{"formula": "Ge₃Si₃C₂", "sg": "#156", "case": "neutral Si-on-C antisite defect (Si_C) (next to 3 Ge and 1 Si), 32-atom cell", "xc": "GGA-PBEsol", "mean outward relaxation of the nearest neighbours around the defect [Å]": 0.226, "largest displacement magnitude among host-lattice atoms [Å]": 0.236}
{"formula": "Sr2Pd4As2SbP", "sg": "P4mm", "case": "neutral Sr vacancy (17-fold site), 30-atom cell", "xc": "GGA-PBE", "mean outward relaxation of the nearest neighbours around the defect [Å]": -0.006, "largest displacement magnitude among host-lattice atoms [Å]": 0.097}
{"formula": "GeSi₅N₈", "sg": "#6", "case": "neutral N vacancy (V_N) (site 8 of 8), 28-atom cell", "xc": "GGA-PBE", "mean outward relaxation of the nearest neighbours around the defect [Å]": -0.080, "largest displacement magnitude among host-lattice atoms [Å]": 0.146}
{"formula": "CdMg3S3Te", "sg": "P3m1", "case": "neutral Cd-on-Mg antisite (next to 1 S and 3 Te), 32-atom cell", "xc": "r²SCAN", "mean outward relaxation of the nearest neighbours around the defect [Å]": 0.068, "largest displacement magnitude among host-lattice atoms [Å]": 0.070}